* Ru₄W [I4/m]: MACE-MPA-0 (machine-learned potential) polycrystalline shear modulus in the Voigt-Reuss-Hill approximation 159.4 GPa, E_Hill 411.8 GPa, C11 512.1 GPa, C12 231.6 GPa, C13 249.3 GPa, C33 475.2 GPa
* Hf5Mo2 [I4/mmm]: SevenNet-l3i5 (machine-learned potential) polycrystalline shear modulus in the Voigt-Reuss-Hill approximation 23.21 GPa, E_Hill 65.51 GPa, C11 171.8 GPa, C12 105.1 GPa, C13 107.1 GPa, C33 134.3 GPa
* TaNb2W4Cr [R-3m]: MACE-MPA-0 (machine-learned potential) polycrystalline shear modulus in the Voigt-Reuss-Hill approximation 102.8 GPa, E_Hill 275.1 GPa, C11 411.5 GPa, C12 206.3 GPa, C13 227.9 GPa, C33 403.2 GPa
* S₃Se₂TeZn₆ [R3m]: PET-OMat-S (machine-learned potential) polycrystalline shear modulus in the Voigt-Reuss-Hill approximation 28.11 GPa, E_Hill 72.57 GPa, C11 97.64 GPa, C12 40.12 GPa, C13 32.80 GPa, C33 113.5 GPa
* Fe₅Si [P-3m1]: PET-OMat-S (machine-learned potential) polycrystalline shear modulus in the Voigt-Reuss-Hill approximation 79.72 GPa, E_Hill 206.2 GPa, C11 319.9 GPa, C12 115.0 GPa, C13 76.27 GPa, C33 321.3 GPa
* In4GaB2Sb7 [Imm2]: MACE-MPA-0 (machine-learned potential) polycrystalline shear modulus in the Voigt-Reuss-Hill approximation 18.44 GPa, E_Hill 49.07 GPa, ν (Hill average) 0.331, hardness (Vickers, empirical estimate) 2.784 GPa, aggregate compressional wave velocity VP 3.590 km s⁻¹, transverse sound velocity vt of the polycrystalline aggregate 1.806 km s⁻¹
* AlGaP₂ [C2/m]: SG4 polycrystalline shear modulus in the Voigt-Reuss-Hill approximation 45.70 GPa, E_Hill 115.1 GPa, ν (Hill average) 0.259, hardness (Vickers, empirical estimate) 6.901 GPa, aggregate compressional wave velocity VP 6.595 km s⁻¹
* Cs₂H₂Te [C2/c]: PET-OMat-S (machine-learned potential) polycrystalline shear modulus in the Voigt-Reuss-Hill approximation 4.62 GPa, E_Hill 12.27 GPa, ν (Hill average) 0.329, aggregate compressional wave velocity VP 2.240 km s⁻¹, transverse sound velocity vt of the polycrystalline aggregate 1.132 km s⁻¹, Debye temperature ΘD from the average sound velocity 114.0 K
* AlGaSSe₂ [P4₃]: PET-OMat-S (machine-learned potential) polycrystalline shear modulus in the Voigt-Reuss-Hill approximation 18.37 GPa, E_Hill 44.80 GPa, frequency of the highest optical mode at Γ in the computed cell 463.2 1/cm, energy relative to the Pmm2 ordering 1.440 meV atom⁻¹, ν (Hill average) 0.219, aggregate compressional wave velocity VP 3.909 km s⁻¹
* Ag3PSe4 [P-43m]: PET-MAD-S 1.6 (machine-learned potential) polycrystalline shear modulus in the Voigt-Reuss-Hill approximation 11.98 GPa, E_Hill 33.25 GPa, C11 61.23 GPa, C12 43.79 GPa, C44 14.81 GPa, ν (Hill average) 0.388
* HfN₄Ti₂V [R3m]: PET-OMat-S (machine-learned potential) polycrystalline shear modulus in the Voigt-Reuss-Hill approximation 145.4 GPa, E_Hill 365.4 GPa, C11 426.4 GPa, C12 141.6 GPa, C13 175.0 GPa, C33 418.3 GPa
* Ga₂MgO₄ [Cmce]: DFT (PBEsol) polycrystalline shear modulus in the Voigt-Reuss-Hill approximation 66.39 GPa, E_Hill 169.5 GPa, ν (Hill average) 0.277, aggregate compressional wave velocity VP 6.582 km s⁻¹, transverse sound velocity vt of the polycrystalline aggregate 3.658 km s⁻¹